First-principles data

- uncovered cubic TaN(100) in a distorted form, acetic acid adsorbed, 1.54 nm² cell: r²SCAN+rVV10 (remark: a structure isn't fully relaxed; the ideal slab's distortion is peculiar to this cell) d_min(C_molecule–Ta_surface) 2.10 angstrom, d_min(O_molecule–Ta_surface) 2.04 angstrom, maximum C-O bond elongation upon adsorption 16 %, net Bader charge of the adsorbed molecule -0.97 e